{"formula": "α-germanium telluride", "sg": "R3m", "case": "Naᵢ", "xc": "HSE", "remark": "this charge state isn't settled", "distance between Na and its nearest neighbor Te in the -1 charge state [Å]": 2.81}
{"formula": "trigonal tellurium", "case": "Naᵢ", "xc": "HSE", "distance between Na and its nearest neighbor Te in the +1 charge state [Å]": 2.94}